Within r²SCAN+rVV10, an inhibitor layer of butanethiol (bound by BuSH + OH* → C4H9S* + H2O) on surface-hydroxylated (-111)-oriented monoclinic HfO<sub>2</sub> carrying 2.3 terminally bound and 2.3 bridged OH per nm² (A = 1.31 nm², θ = 0.8 molecules nm⁻²) is found to have a slab highest occupied molecular orbital (HOMO) energy, E − E<sub>vac</sub> of -5.99 eV and a lowest unoccupied state of the slab, referenced to vacuum of -1.96 eV.